When rhombohedral KCdF3 (space group R-3c) is calculated with vdW-DF3-opt2, the density is 4.23 g/cm³ and the energy above competing phases is 8 meV/atom.
When IrPd6Pt9P2 (space group Cm) is calculated with r2SCAN, the density is 16.39 g/cm³, the energy above competing phases is 43 meV/atom, the cohesive energy is 5.17 eV/atom and the states at Fermi level is 0.98 per eV per atom.
We ran r2SCAN on monoclinic Ga4Ge3O12 (space group C2/m) and found that its density is 5.89 g/cm³, its energy above competing phases is 11 meV/atom and its cohesive energy is 4.95 eV/atom.
We ran r2SCAN on orthorhombic LaInBi2 (space group Cmcm) and found that its density is 8.43 g/cm³, its energy above competing phases is 19 meV/atom, its cohesive energy is 3.40 eV/atom and its states at Fermi level is 0.30 per eV per atom.